Calculated properties

Q: What does BEEF-vdW on rev-vdW-DF2 geometries give for an ordered monolayer of the silanetriol C11H27NO3Si (O-H* + R-Si(OH)3 → O-Si(OH)2R* + H2O, R = 11-aminoundecyl) on (0001)-oriented β-Si3N4 functionalized with OH (6.0 nm⁻²) and NH (6.0 nm⁻²) (remark: not checked against measurements; the silanes aren't cross-linked; the uncoated surface has a lower, rebuilt form; a small difference, which magnifies errors)?
A: The differential reaction energy per molecule from 2.00 to 4.00 molecules/nm² (negative = favorable) is -0.3 eV.

Q: What does DFT-HSE06 give for Ca on Mo's site in 2H-MoTe2 (space group P63/mmc)?
A: The nearest-neighbour Ca–Te distance, charge state -3 is 2.91 Å and the off-centre displacement of the Ca atom at charge -3 is 0.06 Å.